According to PBEsol on HSE06 geometries, a N_O-V_O pair in wurtzite ZnO (P63mc, #186) (charge +2, spin 1/2, about Cs symmetry, nucleus: Zn with 1 N at 1.88 Å and 2 O at 1.89 Å, 1.88 Å from the atom with the most spin) has a quadrupole coupling eQVzz/h of ⁶⁷Zn of 64.8 MHz and a net spin on the atom (in its Voronoi cell) of 0.023 electrons.
According to DFT-HSE06, a V_Ga-V_O pair in Ga1 In1 O4 Zn1 (P2/m, #10) (Ga and Zn ordered in rows, charge 0, spin 1/2, on the O site with 2 Ga and 2 Zn at a mean 1.99 Å, about C1 symmetry, nucleus: Zn with 4 O at 1.91 to 2.00 Å, 2.34 Å from the atom with the most spin) has a quadrupole coupling eQVzz/h of ⁶⁷Zn of -14.4 MHz, a field-gradient asymmetry η of 0.54, a net spin on the atom (in its Voronoi cell) of 0.014 electrons, a net s spin on the atom (in its PAW sphere) of -0.006 electrons, a net p spin on the atom (in its PAW sphere) of -0.005 electrons and a net d spin on the atom (in its PAW sphere) of 0.025 electrons.
At the DD-PBE0 on HSE06 geometries level, Zn on Si's site in beta-Si3N4 (P63/m) (charge 0, spin 1, about Cs symmetry, nucleus: Zn with 4 N at 1.89 to 1.99 Å, part of the defect, 1.95 Å from the atom with the most spin) (remark: the sign means little, as η is near 1) shows a quadrupole coupling eQVzz/h of ⁶⁷Zn of 19.2 MHz.
According to PBEsol on HSE06 geometries, an As_Si-Zn_Si pair in diamond cubic Si (charge +1, spin 1, about C3v symmetry, nucleus: Zn with 3 Si at 2.43 to 2.44 Å and 1 As at 2.44 Å, part of the defect and with the most spin) (remark: the ground state is unsure; probably depends on the cell's size) has a quadrupole coupling eQVzz/h of ⁶⁷Zn of 1.88 MHz and a net spin on the atom (in its Voronoi cell) of 0.152 electrons.
According to PBEsol on HSE06 geometries, the point defect Zn_Si in 4H-SiC (P63mc, #186) (4H polytype, charge 0, spin 1, on the hexagonal site of Si, about Cs symmetry, nucleus: Zn with 4 C at 1.96 to 2.12 Å, part of the defect, 2.12 Å from the atom with the most spin) has a quadrupole coupling eQVzz/h of ⁶⁷Zn of -34.5 MHz and a net spin on the atom (in its Voronoi cell) of 0.145 electrons.